Computed values

r²SCAN+rVV10 gives MgO in the rock-salt structure ((111)-oriented film under -2% biaxial strain, space group R-3m) (remark: not checked against measurements) a mean bond length of Mg of 2.071 Å, a shortest bond of Mg of 2.071 Å, an effective coordination number of Mg of 6, a largest displacement of Mg from its ideal site of 0.00 Å and a largest displacement of O from its ideal site of 0.00 Å.
r²SCAN gives a Zn atom (bonded to 5 O; 3.40 Å from the defect) at an O vacancy holding one H (charge -1; as H on metal; the missing O was bonded to 1 In, 1 Ga and 1 Zn; nearest metals In at 1.7 Å, Ga at 1.8 Å, Zn at 2.1 Å, Zn at 2.8 Å and Ga at 3.1 Å) in amorphous InGaZnO4 (cooled at 3 K/ps) (remark: such values missed their lab check; a learned potential made the glass; metals trap two of the electrons, and in HSE06 such forms are almost never as stable as charge +1) a quadrupole coupling C_Q of ⁶⁷Zn of -17.0 MHz and a field-gradient asymmetry η of 0.54.
GGA-PBEsol gives the band of the bend of OH bonded to Ge (2 modes per cell) at the reacting site after the step O-H* + MoO2Cl2 → O-MoO2Cl* + HCl on Ge(100)-(2×1), with one OH and one H on each dimer, and every OH on the same side of the row (1.3 nm² cell) (remark: not checked against measurements; the product may have lower forms) an infrared intensity (per cell, field normal to the surface) of 27 km/mol.
r²SCAN predicts that an O atom (bonded to 1 Ga and 2 Zn; 1.81 Å from the defect) at an O vacancy holding two H (charge +2; as one H on metal and a hydroxyl; the missing O was bonded to 1 In, 1 Ga and 2 Zn; nearest metals Ga at 1.9 Å, Zn at 2.0 Å, Zn at 2.2 Å, In at 3.1 Å and Ga at 3.5 Å) in In-Ga-Zn oxide (amorphous, 1:3:6 metal atomic ratio) (remark: such values missed their lab check; a learned potential made the glass) has a quadrupole coupling C_Q of ¹⁷O of -4.39 MHz and a field-gradient asymmetry η of 0.38.
GGA-PBEsol gives an anatase-based superlattice with TiO$_2$ and ZrO$_2$ layers parallel to the (100) plane (2 and 1 cation planes in turn, stress-free, space group C2/m, the ideal anatase cell's axes, single domain at 0 K and fixed strain) (remark: the same calculation in r2SCAN+rVV10 missed its lab check) a mean static permittivity of 59.8, a static permittivity normal to the layers of 57.0, a static permittivity along a of 57.0, a static permittivity along b of 95.5 and a static permittivity along c of 27.1.
harmonic transition-state theory on RPBE//rev-vdW-DF2 predicts that dissociation of adsorbed SiClI into SiCl* and I* on Si-terminated TaSi$_2$(10-12) (remark: the surface itself rearranges) has a log10 of the backward rate constant in s⁻¹ (300 °C, per site at unit coverages) of 6.3.
r²SCAN+rVV10 gives the reaction Si-O + HF → Si-F + H-O of one molecule with one Si-O bond in organosilicate glass (SiCOH) with one methyl group to three Si (modelled as Si30C10O55H30) (at one 1.62 Å bond picked as typical, with the attacked Si bonded to 4 O, and the leaving O to 2 Si at an angle of 132° to the bond) (remark: this method missed its lab check on reaction energies; the glass is a bond-switching model) a reaction energy (from the free gas and the empty glass, negative if favourable) of -0.19 eV.
r²SCAN+rVV10 gives hydroxylated monoclinic HfO$_2$(-111) with 2.3 terminal OH, 2.3 bridging OH and 2.3 H$_2$O per nm², with CF$_4$ adsorbed (adsorbed without dissociation, 0.76/nm²) a shortest bond from adsorbate F to surface Hf of 2.82 Å and a largest change in C-F bond length on adsorption of 0.024 Å.